First-principles data

We ran DFT-r2SCAN on MnRuSi2 (P4/mmm) and found that its ε2 at 0.5 eV excluding the intraband (Drude) term is 9.3, its ε2 at 0.75 eV excluding the intraband (Drude) term is 8.7, its ε2 at 1 eV excluding the intraband (Drude) term is 13, its ε2 at 1.25 eV excluding the intraband (Drude) term is 7.7, its ε2 at 1.5 eV excluding the intraband (Drude) term is 6.7 and its ε2 at 2 eV excluding the intraband (Drude) term is 9.4.
We ran DFT-r2SCAN on YAu3Al3 (P21/m) and found that its ε2 at 3 eV excluding the intraband (Drude) term is 17 and its ε2 at 5 eV excluding the intraband (Drude) term is 6.6.
When SrPd2AsH (Cmcm) is calculated with DFT-r2SCAN, the ε2 at 3 eV excluding the intraband (Drude) term is 8.3 and the ε2 at 5 eV excluding the intraband (Drude) term is 5.3.
We ran DFT-r2SCAN on TiCuZn (P4/nmm) and found that its ε2 at 3 eV excluding the intraband (Drude) term is 11 and its ε2 at 5 eV excluding the intraband (Drude) term is 7.7.
When Au6Zn8Ga (R-3) is calculated with DFT-r2SCAN, the ε2 at 0.5 eV excluding the intraband (Drude) term is 54, the ε2 at 0.75 eV excluding the intraband (Drude) term is 31, the ε2 at 1 eV excluding the intraband (Drude) term is 22, the ε2 at 1.25 eV excluding the intraband (Drude) term is 16, the ε2 at 1.5 eV excluding the intraband (Drude) term is 14 and the ε2 at 2 eV excluding the intraband (Drude) term is 22.
When indium antimony telluride (Immm) is calculated with r2SCAN+rVV10, the ε2 at 3 eV excluding the intraband (Drude) term is 16 and the ε2 at 5 eV excluding the intraband (Drude) term is 5.9.
We ran DFT-r2SCAN on NdMg5Ni (Cmcm) and found that its ε2 at 3 eV excluding the intraband (Drude) term is 9.8 and its ε2 at 5 eV excluding the intraband (Drude) term is 2.8.
We ran DFT-r2SCAN on Pt2ZrIn (Fm-3m) and found that its ε2 at 0.5 eV excluding the intraband (Drude) term is 90, its ε2 at 0.75 eV excluding the intraband (Drude) term is 53, its ε2 at 1 eV excluding the intraband (Drude) term is 23, its ε2 at 1.25 eV excluding the intraband (Drude) term is 13, its ε2 at 1.5 eV excluding the intraband (Drude) term is 8.0 and its ε2 at 2 eV excluding the intraband (Drude) term is 8.2.
When BaRhPdAl5 (Imm2) is calculated with DFT-r2SCAN, the ε2 at 3 eV excluding the intraband (Drude) term is 8.7 and the ε2 at 5 eV excluding the intraband (Drude) term is 6.1.
We ran DFT-r2SCAN on Tm6Zn23 (Fm-3m) and found that its ε2 at 0.5 eV excluding the intraband (Drude) term is 58, its ε2 at 0.75 eV excluding the intraband (Drude) term is 47, its ε2 at 1 eV excluding the intraband (Drude) term is 48, its ε2 at 1.25 eV excluding the intraband (Drude) term is 43, its ε2 at 1.5 eV excluding the intraband (Drude) term is 42 and its ε2 at 2 eV excluding the intraband (Drude) term is 24.
When UCo3B2 (P6/mmm) is calculated with DFT-r2SCAN, the ε2 at 3 eV excluding the intraband (Drude) term is 19 and the ε2 at 5 eV excluding the intraband (Drude) term is 9.6.
When IrPdZnSn (I-4m2) is calculated with DFT-r2SCAN, the ε2 at 0.5 eV excluding the intraband (Drude) term is 29, the ε2 at 0.75 eV excluding the intraband (Drude) term is 25, the ε2 at 1 eV excluding the intraband (Drude) term is 24, the ε2 at 1.25 eV excluding the intraband (Drude) term is 15, the ε2 at 1.5 eV excluding the intraband (Drude) term is 12 and the ε2 at 2 eV excluding the intraband (Drude) term is 12.
We ran DFT-r2SCAN on HfNiRhPd (Pmmm) and found that its ε2 at 0.5 eV excluding the intraband (Drude) term is 19, its ε2 at 0.75 eV excluding the intraband (Drude) term is 22, its ε2 at 1 eV excluding the intraband (Drude) term is 21, its ε2 at 1.25 eV excluding the intraband (Drude) term is 14, its ε2 at 1.5 eV excluding the intraband (Drude) term is 16 and its ε2 at 2 eV excluding the intraband (Drude) term is 25.
When Sr2CaSn6 (C2/m) is calculated with DFT-r2SCAN, the ε2 at 3 eV excluding the intraband (Drude) term is 16 and the ε2 at 5 eV excluding the intraband (Drude) term is 4.6.
We ran DFT-r2SCAN on SrPd2Zn3 (P6/mmm) and found that its ε2 at 0.5 eV excluding the intraband (Drude) term is 54, its ε2 at 0.75 eV excluding the intraband (Drude) term is 31, its ε2 at 1 eV excluding the intraband (Drude) term is 20, its ε2 at 1.25 eV excluding the intraband (Drude) term is 17, its ε2 at 1.5 eV excluding the intraband (Drude) term is 15 and its ε2 at 2 eV excluding the intraband (Drude) term is 8.8.
We ran DFT-r2SCAN on Ca4TiTa3N8 (R-3m) and found that its ε2 at 3 eV excluding the intraband (Drude) term is 6.9 and its ε2 at 5 eV excluding the intraband (Drude) term is 3.7.
When ordered PdIn0.5Ga0.5 (P4/mmm) is calculated with DFT-r2SCAN, the ε2 at 3 eV excluding the intraband (Drude) term is 8.9 and the ε2 at 5 eV excluding the intraband (Drude) term is 7.5.
When CaCrC (P4/nmm) is calculated with r2SCAN+rVV10, the ε2 at 3 eV excluding the intraband (Drude) term is 7.4 and the ε2 at 5 eV excluding the intraband (Drude) term is 6.9.
When Zr4MoPd3 (P4/mmm) is calculated with DFT-r2SCAN, the ε2 at 3 eV excluding the intraband (Drude) term is 12 and the ε2 at 5 eV excluding the intraband (Drude) term is 13.
When ditantalum carbide (P-31m) is calculated with DFT-r2SCAN, the ε2 at 0.5 eV excluding the intraband (Drude) term is 54, the ε2 at 0.75 eV excluding the intraband (Drude) term is 35, the ε2 at 1 eV excluding the intraband (Drude) term is 26, the ε2 at 1.25 eV excluding the intraband (Drude) term is 23, the ε2 at 1.5 eV excluding the intraband (Drude) term is 22 and the ε2 at 2 eV excluding the intraband (Drude) term is 19.
We ran DFT-r2SCAN on CaPd5Ga2 (Immm) and found that its ε2 at 0.5 eV excluding the intraband (Drude) term is 32, its ε2 at 0.75 eV excluding the intraband (Drude) term is 30, its ε2 at 1 eV excluding the intraband (Drude) term is 37, its ε2 at 1.25 eV excluding the intraband (Drude) term is 27, its ε2 at 1.5 eV excluding the intraband (Drude) term is 27 and its ε2 at 2 eV excluding the intraband (Drude) term is 21.
When ordered Ba0.2Sr0.8Zn (P4/mmm) is calculated with DFT-r2SCAN, the ε2 at 3 eV excluding the intraband (Drude) term is 3.5 and the ε2 at 5 eV excluding the intraband (Drude) term is 4.0.
When LiRuIn2 (Fm-3m) is calculated with DFT-r2SCAN, the ε2 at 3 eV excluding the intraband (Drude) term is 5.4 and the ε2 at 5 eV excluding the intraband (Drude) term is 12.
When WRhZn (P4/nmm) is calculated with DFT-r2SCAN, the ε2 at 3 eV excluding the intraband (Drude) term is 20 and the ε2 at 5 eV excluding the intraband (Drude) term is 14.